DFT results

Crystal	Case	Functional	Remark	Harmonic wavenumber [cm-1]
α-cristobalite SiO2(101) with a single-silanol density of 4.9 nm⁻²	band of the torsion of OH bonded to Si (one mode per cell) at the reacting site after the step O-SiMe3* + ZrCl4 → O-ZrCl3* + SiMe3Cl (earlier: SiMe3(NMe2) binds at O-H and loses NMe2 as HNMe2), 1.6 nm² surface cell	PBEsol	such values missed their lab check in r2SCAN+rVV10; the product may have lower forms	532